Calculated properties

We ran DFT (r2SCAN) on Ti6AuIn (Pm-3) and found that its nearest neighbours (Ti–Ti) is 2.52 Å, its nearest neighbours (Ti–Au) is 2.87 Å and its nearest neighbours (Ti–In) is 2.90 Å.
We ran DFT (r2SCAN) on HgCs2F6 (P63mc) and found that its net magnetic moment is 0.00 μB per atom.
We ran DFT (r2SCAN) on Ir2Y3Si4 (C2/m) and found that its states at the Fermi level is 0.40 per eV per atom.
We ran r2SCAN+rVV10 on titanium trisulfide (P21/m) and found that its gap slope with pressure is 7.0 meV/GPa, its calculated gap slope with log volume is -0.28 eV, its calculated least direct gap slope with log volume is -0.56 eV and its hydrostatic bulk modulus is 39.3 GPa.
When TaTl2Cl4F2 (C2/m) is calculated with r2SCAN+rVV10, the mean Bader charge (Tl) is 0.79 e, the mean Bader charge (Ta) is 2.49 e, the mean Bader charge (Cl) is -0.66 e and the mean Bader charge (F) is -0.71 e.
We ran DFT (r2SCAN) on Sc6NiSe5 (C2/m) and found that its electrons per atom (filled shells, Ni 3d) is 8.7, its band centre from the Fermi level (filled shells, Ni 3d) is -2.41 eV, its electrons per atom (filled shells, Sc 3d) is 1.9, its band centre from the Fermi level (filled shells, Sc 3d) is -2.53 eV, its electrons per atom (filled shells, Se 4p) is 4.8 and its band centre from the Fermi level (filled shells, Se 4p) is -4.53 eV.
We ran DFT (r2SCAN) on LaCoPdAs2 (P4/nmm) and found that its mean Bader basin volume (La) is 20.3 Å³, its mean Bader basin volume (Co) is 12.7 Å³, its mean Bader basin volume (Pd) is 18.2 Å³ and its mean Bader basin volume (As) is 19.1 Å³.
We ran DFT (r2SCAN) on the 193Ir Mössbauer parameters of IrFeNiO6 (P-31c) and found that its isomer shift against Ir metal (Ir) is 0.81 mm/s.